Computed values

compound & symmetry & system & theory & result \\
\hline
RhVOF4 & #2 & - & r2SCAN+U & formation energy per atom -2.38 eV atom⁻¹ \\
Cu2Be2GeO5 & #2 & - & DFT-r2SCAN & magnetic moment 0.00 μ_B/atom \\
ScGaAl2O6 & Pna21 & (100) surface & DFT-r2SCAN & surface energy γ 1.74 J m⁻² \\
K-Ti-Cd compound KTiCd5 & #2 & - & DFT-r2SCAN & mean atomic volume 26.6 Å3/atom \\
Mg6Sb3P & #206 & - & r2SCAN+rVV10 & calculated band gap Eg 1.35 eV \\
manganese cobalt phosphide MnCo2P & #225 & - & DFT-r2SCAN & maximum atomic magnetic moment μ_max 3.35 Bohr magnetons; magnetic polarization J 1.61 T; absolute value of the spin polarization at EF 100 %; energy of the lowest non-ferromagnetic order relative to the ferromagnetic state 189.2 meV per magnetic atom \\
BaMnSbSe4 & #2 & - & DFT-r2SCAN & mean atomic volume 32.9 Å3/atom \\
scandium rhodium oxide Sc2RhO5 & #165 & - & DFT-r2SCAN & mean atomic volume 11.0 Å3/atom \\